Calculations on Al2 As2 Ga1 P1 (space group I-4m2, no. 119) (+2.4% equibiaxial strain in (001)) with DD-RSH-CAM yield a calculated minimum direct band gap of 1.871 eV.

With hybrid DFT (HSE06), we obtain for Sc4Al3GaO12 (space group P-1) a calculated minimum direct band gap of 6.738 eV.

With hybrid DFT (HSE06), we obtain for BaMg2As2 (space group I4/mmm) a calculated minimum direct band gap of 1.780 eV.

With HSE12, we obtain for Ag2 O4 Si1 Zn1 (space group Pc, no. 7) (+1% strain along the [001] axis, no transverse cell relaxation) a calculated minimum direct band gap of 2.813 eV, a strain energy of 0.611 meV atom⁻¹ and a uniaxial stress (tension positive) of 1.486 GPa.